- Pt<sub>2</sub>SSe<sub>2</sub>Te [Pm, no. 6]: PET-OMat-S (machine-learned potential) (remark: doubtful: it includes the strain energy of another functional's geometry) mixing enthalpy with respect to P3m1 PtSeTe and P3m1 PtSeS 12.87 meV atom⁻¹